According to HSE06, MgHN [Ama2] has a computed bandgap energy of 3.94 eV.
According to MGGAC, Sr2OS [R-3m] (on the lattice of Ba2OS) has a computed direct band gap of 3.368 eV.
At the PBEsol level, rhombohedral BaSnF6 [R-3m] shows a lowest optical phonon frequency at Γ (imaginary shown as negative) of -41.49 cm-1.
According to PET-OMat-S (machine-learned potential), rhombohedral ordered ScTe0.5Se0.5 [R3m] has a formation energy of -1.39 eV per atom.
At the r2SCAN+D3(BJ) level, 2H-NbS2 (under uniaxial strain of +1% in the [11-20] direction) shows an average transverse strain of -0.243 %.
At the r2SCAN level, tetragonal AuIn3As2Te2 [P-4m2] (external pressure of 2 GPa) (remark: without LO-TO splitting) shows a highest phonon wavenumber at q = 0 (without LO–TO splitting) of 217 cm-1.
At the r2SCAN level, PbSe [R3m] (remark: without LO-TO splitting) shows a highest phonon wavenumber at q = 0 (without LO–TO splitting) of 163 cm-1.
According to BEEF-vdW, tetragonal Rh3P2 [P-4m2] has an atomic volume of 14.2 Å³ per atom.
According to PBEsol, tetragonal NaBaTi2O6 [P4/mmm] (remark: doubtful: two programs disagree under PBEsol) has a lowest optical phonon frequency at Γ (imaginary shown as negative) of -81.53 cm-1.
At the r2SCAN level, rhombohedral Ga2CO [R-3m] (at the lattice parameters of Al2CO) shows a mean distance to the closest neighbouring atom of 1.952 Å and an average Ga-site bond length (first coordination sphere) of 2.023 Å.
At the rVV10 level, CaMgAsI [R-3m] shows an electron effective mass of 0.43 m_0.
According to GFN1-xTB (tight binding), hcp Ru [P63/mmc] (remark: without LO-TO splitting) has a highest phonon wavenumber at q = 0 (without LO–TO splitting) of 199 cm-1.
According to PBEsol, trigonal TaTi2Si3C6 [P3m1] has a bulk modulus K of 197 GPa.
At the r2SCAN level, tetragonal ordered CdS0.2Te0.8 [I-4] (remark: without LO-TO splitting) shows a highest phonon wavenumber at q = 0 (without LO–TO splitting) of 252 cm-1.
At the r2SCAN level, monoclinic Zr2NbC2 [C2/c] shows a resistivity ρ at 300 K of 28.5 μΩ cm.
According to PBEsol, orthorhombic Cu2GeTe3 [Imm2] has a θD^el of 218.7 K.
At the r2SCAN level, CaCuAs [P4/nmm] shows an atomic volume of 19.4 Å³ per atom.
At the rev-vdW-DF2 level, BaAl2GaSi [I4mm] shows a D(E) averaged from about 0.2 eV below to about 0.2 eV above EF of 0.449 states/eV per atom.
At the PET-MAD-S 1.6+D3(BJ) (machine-learned potential) level, stannite Cu2HgSiTe4 [I-42m] (biaxial ε∥ = +3%, (110) plane) shows an atomic volume of 28.6 Å³ per atom.
At the PBEsol level, trigonal InGa5P3Sb3 [P3m1] shows a c44 of 28.42 GPa, a Voigt-Reuss-Hill Poisson ratio ν_VRH of 0.283, a Vickers hardness predicted by an empirical model of 4.571 GPa, a vL (polycrystal) of 4.434 km/s, a S-wave velocity of the polycrystalline material of 2.441 km/s and a θD^el of 276.6 K.
At the PBEsol level, rhombohedral Sr2PdCu [R3m] (biaxial ε∥ = -1%, (11-20) plane) shows a lowest optical phonon frequency at Γ (imaginary shown as negative) of 74.95 cm-1.
At the WC level, tetragonal LiCuAl2Se4 [I-4] shows a computed bandgap energy of 1.64 eV.
At the r2SCAN level, Ge2Sn2S3Se [R3m] (+1.12% shear strain between [1-100] and [0001]) (remark: doubtful: it relaxed to a cell whose proportions differ from the given one's by over 8%) shows a lowest optical phonon frequency at Γ (imaginary shown as negative) of 39.32 cm-1.
At the r2SCAN level, monoclinic Zn5MgS6 [C2/m] (remark: doubtful) shows a mean clamped-ion dielectric constant of 7.968 and an isotropically averaged refractive index n(λ → ∞) of 2.823.
According to PBEsol, tetragonal ordered Rb0.5K0.5MgAs [P4mm] has a reciprocal of the direction-averaged inverse hole effective mass of 0.599 m_0, a polycrystalline shear modulus in the Voigt-Reuss-Hill approximation of 17.94 GPa, a modulus of elasticity (Hill average) of 44.08 GPa, a c11 of 67.07 GPa and a c12 of 8.59 GPa.
At the r2SCAN level, SrPdCu2 [R-3m] (on the lattice of SrAgCu2) shows a resistivity ρ at 300 K of 8.9 μΩ cm.
According to TASK, orthorhombic In2Ga4PAs5 [Pmm2] has an electron effective mass of 0.07 m_0.
At the PBEsol level, tetragonal PdNiIn2 [P4/mmm] shows an atomic volume of 16.0 Å³ per atom.
According to HSE06+D3(BJ), monoclinic Al2Se2S [Cm] has a computed direct band gap of 3.157 eV, a reciprocal of the direction-averaged inverse hole effective mass of 0.746 m_0, a polycrystalline shear modulus in the Voigt-Reuss-Hill approximation of 22.05 GPa, a modulus of elasticity (Hill average) of 57.33 GPa and a Voigt-Reuss-Hill Poisson ratio ν_VRH of 0.300.
At the HISS level, tetragonal K2InH5 [P4/mmm] shows an atomic volume of 17.8 Å³ per atom.
At the PBEsol level, Ca4Zn4Si3Ge [Imm2] shows a formation energy of -0.50 eV per atom.
At the r2SCAN level, trigonal Ca2NH [P-3m1] shows a density of 2.437 g/cc, a mean distance to the closest neighbouring atom of 2.463 Å, a lattice constant a of 3.490 Å, a unit-cell parameter c of 6.146 Å and an avg. NN distance at the Ca site (6 neighbors) of 2.543 Å.